Calculated properties

[r2SCAN+rVV10] In₂GeTe₄ (P2₁): ΔH_f = -0.29 eV/atom
[DFT (r2SCAN)] AlRhZrO₅ (aluminum rhodium zirconium oxide) (Pca2₁): ΔH_f = -2.63 eV/atom
[DFT (r2SCAN)] Pb4Ni4O13 (F-43m): ΔH_f = -0.94 eV/atom
[DFT (r2SCAN)] alpha-beryllium sulfate: ΔH_f = -1.98 eV/atom [experimental value: formation enthalpy = -1205 kJ/mol (298 K)]
[DFT (r2SCAN)] Ag3GaSiO5 (C2221): ΔH_f = -1.47 eV/atom
[r2SCAN+U+rVV10] CuFeO₂HF₂ (P1): ΔH_f = -1.67 eV/atom
[DFT (r2SCAN)] Pt₉Si (platinum silicide) (C2/m): ΔH_f = -0.24 eV/atom
[DFT (r2SCAN)] ScGaHfO₅ (scandium gallium hafnium oxide) (P2/m): ΔH_f = -3.26 eV/atom
[HSEsol] BaAuAs (P63/mmc): ΔH_f = -1.04 eV/atom
[r2SCAN+U] Zn2NiO4 (P4122): ΔH_f = -1.31 eV/atom
[r2SCAN+rVV10] CsVN₂ (cesium vanadium nitride) (Fd-3m): ΔH_f = -1.03 eV/atom
[DFT (r2SCAN)] Ba₂GaSe₃ (barium gallium selenide) (C2): ΔH_f = -1.78 eV/atom
[DFT (r2SCAN)] Mn₅NiSi₆ (manganese nickel silicide) (P2₁/m): ΔH_f = -0.24 eV/atom
[DFT (r2SCAN)] Cr₂MnGe (chromium manganese germanide) (P-42m): ΔH_f = 0.04 eV/atom
[DFT (r2SCAN)] Ga₄O₅ (gallium oxide) (R-3m): ΔH_f = -1.76 eV/atom
[DFT (r2SCAN)] Al₂Sb (aluminum antimonide) (I4/mmm), no spin: ΔH_f = 0.23 eV/atom
[DFT (r2SCAN)] VNiSb (vanadium nickel antimonide) (P6₃/mmc): ΔH_f = -0.18 eV/atom
[DFT (r2SCAN)] YNiHfN₃ (yttrium nickel hafnium nitride) (C2/m): ΔH_f = -1.15 eV/atom
[DFT (r2SCAN)] Rb₃Fe₂GaO₆ (rubidium iron gallium oxide) (P2₁): ΔH_f = -1.85 eV/atom
[r2SCAN+rVV10] SiO₇N₂ (R-3m): ΔH_f = -1.02 eV/atom
[DFT (r2SCAN)] Sc2W (P4/nmm): ΔH_f = 0.07 eV/atom
[DFT (r2SCAN)] Ti₂Hf₂ScAuSrBa₅O₁₈ (P3m1): ΔH_f = -3.10 eV/atom
[DFT (r2SCAN)] Sc₄N (scandium nitride) (P2/m): ΔH_f = -0.85 eV/atom
[r2SCAN+U] La₂NiInO₆ (lanthanum nickel indium oxide) (P2₁/c): ΔH_f = -2.65 eV/atom
[DFT (r2SCAN)] Be₂SiON₂ (P6₃mc): ΔH_f = -1.90 eV/atom
[DFT (r2SCAN)] SnAlAu₂ThY (P-4m2): ΔH_f = -0.79 eV/atom
[r2SCAN+rVV10] LaHfSbO6 (R-3m): ΔH_f = -2.96 eV/atom
[r2SCAN+U] Ca₅MgFe₄C₁₄O₄₀ (P-1): ΔH_f = -1.97 eV/atom
[DFT (r2SCAN)] LuCrCoSi2 (P4/nmm): ΔH_f = -0.63 eV/atom
[r2SCAN+U] poitevinite (CuSO₄·H₂O): ΔH_f = -1.28 eV/atom [experimental value: formation enthalpy = -1085.8 kJ/mol for CuSO4(H2O)]
[DFT (r2SCAN)] Fe4ZrO8 (C2): ΔH_f = -1.97 eV/atom
[DFT-PBEsol] Ti6MnSb (Pm-3): ΔH_f = -0.19 eV/atom